Calculated properties

## amorphous-state ZrF4, reaction Zr* + 4 F* + Hhfac(g) → Zr vacancy + ZrF3(hfac)(g) + HF(g) at a top Zr atom (originally bonded to 6 F), surface area of 1.39 nm² per cell
rev-vdW-DF2//r2SCAN+rVV10 results
remark: r2SCAN+rVV10 missed its lab check on which materials etch; one site of one small amorphous model
overall ΔE per removed atom: 2.41 eV

## fluorinated (111)-oriented slab of bixbyite In2O3 with 3.4 × 10¹⁴ fluorine atoms per cm², reaction In* + 3 F* + 2 pyridine(g) → In vacancy + InF3(py)2(g) (py = pyridine) at a top In atom (originally bonded to 3 O and 3 F), surface area of 1.78 nm² per cell
RPBE//r2SCAN+rVV10 results
remark: not checked against measurements
overall ΔE per removed atom: 2.02 eV

## α-AlF3(11-20), reaction Al* + 3 F* + H2(g) → Al vacancy + AlHF2(g) + HF(g) at a top Al atom (originally bonded to 5 F), surface area of 1.39 nm² per cell
rev-vdW-DF2//r2SCAN+rVV10 results
remark: r2SCAN+rVV10 missed its lab check on which materials etch
overall ΔE per removed atom: 5.04 eV

## β-ZrF4(100) with one extra ZrF4 unit, reaction Zr* + 4 F* + 2 CH4(g) → ZrF2(CH3)2(g) + 2 HF(g) at the added Zr atom (originally bonded to 6 F), surface area of 1.54 nm² per cell
rev-vdW-DF2//r2SCAN+rVV10 results
remark: r2SCAN+rVV10 missed its lab check on which materials etch
overall ΔE per removed atom: 6.11 eV

## SnF4 (001), reaction Sn* + 4 F* + pyridine(g) → Sn vacancy + SnF4(py)(g) (py = pyridine) at a top Sn atom (originally bonded to 6 F), surface area of 1.65 nm² per cell
RPBE//r2SCAN+rVV10 results
remark: not checked against measurements
overall ΔE per removed atom: 0.59 eV

## (01-12) GaF3 at the fivefold site, reaction Ga* + 3 F* + NH3(g) → Ga vacancy + GaF3(NH3)(g) at a top Ga atom (originally bonded to 5 F), surface area of 2.01 nm² per cell
HSE06-D3(BJ)//r2SCAN+rVV10 results
remark: not checked against measurements
overall ΔE per removed atom: 2.58 eV

## ScF3(100) at its sixfold site, reaction Sc* + 3 F* + CH4(g) → Sc vacancy + ScF2(CH3)(g) + HF(g) at a top Sc atom (originally bonded to 6 F), 1.62 nm² cell
RPBE//r2SCAN+rVV10 results
remark: r2SCAN+rVV10 missed its lab check on which materials etch; includes a rearrangement of the surface; the vacancy's form may be peculiar to r2SCAN+rVV10
overall ΔE per removed atom: 6.77 eV

## amorphous-state HfF4, reaction Hf* + 4 F* + 2 CO(g) → Hf vacancy + HfF4(CO)2(g) at a top Hf atom (originally bonded to 6 F), surface area of 1.39 nm² per cell
ωB97M-V//r2SCAN+rVV10 results
remark: not checked against measurements; one site of one small amorphous model
overall ΔE per removed atom: 2.49 eV

## fluorinated monoclinic HfO2(-111), with 18.3 F per nm², reaction Hf* + 4 F* + 3 NH3(g) → Hf vacancy + HfF(NH2)3(g) + 3 HF(g) at a top Hf atom (originally bonded to already come out onto the surface, 6.3 Å from its site, and has 6 F), in a rebuilt form of the surface, 1.31 nm² cell
HSE06-D3(BJ)//r2SCAN+rVV10 results
remark: r2SCAN+rVV10 missed its lab check on which materials etch; the surface has many rebuilt forms, and lower ones may exist; the surface is metastable, as it has a lower form
overall ΔE per removed atom: 6.09 eV

## CoCl2 (10-14), reaction Co* + 2 Cl* + PEt3(g) → Co vacancy + CoCl2(PEt3)(g) at a top Co atom (originally bonded to 5 Cl), surface area of 1.49 nm² per cell
RPBE//r2SCAN+rVV10 results
remark: not checked against measurements; another spin state is close in energy
overall ΔE per removed atom: -0.31 eV

## LaF3 bulk [P-3c1], etch reaction LaF3(s) + 2 Hhfac(g) → LaF(hfac)2(g) + 2 HF(g)
ωB97M-V//r2SCAN+rVV10 results
remark: only r2SCAN+rVV10 has a lab check's verdict
overall ΔE per removed atom: 3.65 eV

## MgCl2 bulk [R-3m], etch reaction MgCl2(s) + DME(g) → MgCl2(DME)(g) (DME = 1,2-dimethoxyethane)
ωB97M-V//r2SCAN+rVV10 results
remark: only r2SCAN+rVV10 has a lab check's verdict
overall ΔE per removed atom: 0.82 eV

## amorphous-state HfOF2, reaction Hf* + 4 F* + HBr(g) → Hf vacancy + HfF3Br(g) + HF(g) at a top Hf atom (originally bonded to 6 F), surface area of 1.39 nm² per cell
r2SCAN+rVV10 results
remark: this method missed its lab check on which materials etch; one site of one small amorphous model
overall ΔE per removed atom: 3.13 eV

## Co(0001) with a single adatom, reaction Co* + 2 CO(g) → Co(CO)2(g) at the added Co atom (originally bonded to 3 Co), surface area of 1.31 nm² per cell
r2SCAN+rVV10 results
remark: not checked against measurements
overall ΔE per removed atom: 0.22 eV

## CuCl2 (001), reaction Cu* + 2 Cl* + HI(g) → Cu vacancy + CuClI(g) + HCl(g) at a top Cu atom (originally bonded to 4 Cl), surface area of 1.67 nm² per cell
rev-vdW-DF2//r2SCAN+rVV10 results
remark: r2SCAN+rVV10 missed its lab check on which materials etch; a lower magnetic state may exist; its electronic state is in doubt
overall ΔE per removed atom: 2.35 eV

## LaCl3 bulk [P63/m], etch reaction LaCl3(s) + 3 CH4(g) → La(CH3)3(g) + 3 HCl(g)
r2SCAN+rVV10 results
overall ΔE per removed atom: 11.92 eV